Calculated properties

r²SCAN+rVV10 run on In3Hf4C2Cl2 [P-3m1], wavelength: 633, thickness: 10 finished: metric chroma (C*) = 7, flat-surface solar absorptance = 40 %, luminous transmittance in daylight (10 nm film) = 18 %, width of the spectral range with hyperbolic behavior = 0.15 eV, polarization contrast in reflectance at 633 nm = 5 points
DFT (PBEsol) run on C54 NbSi2, wavelength: 1550, thickness: 10 finished: metric chroma (C*) = 2, flat-surface solar absorptance = 49 %, luminous transmittance in daylight (10 nm film) = 16 %, width of the spectral range with hyperbolic behavior = 0.00 eV, polarization contrast in reflectance at 1550 nm = 12 points